First-principles data

We ran r²SCAN on rhombohedral Mg₂AlCr₃S₈(02-21) surface (R-3m, rhombohedral) (remark: may be polar) and found that its E_surf is 0.91 J/m². When orthorhombic NiGe (Pnma) is calculated with r²SCAN, the modulus of rigidity is 71 GPa and the modulus of elasticity is 184 GPa. We ran r²SCAN on rhombohedral TlCrS₂(0001) surface (R3m, rhombohedral) (remark: may be polar) and found that its E_surf is 0.62 J/m². When tetragonal Zn₂AsI (I-42d, tetragonal) is calculated with the relaxation of a second structure type (r2SCAN), the calculated change in the Kohn–Sham gap on adopting the α-NaFeO₂ structure type is -1.81 eV and the relative volume change on going to the α-NaFeO₂-type phase is -17.9 %.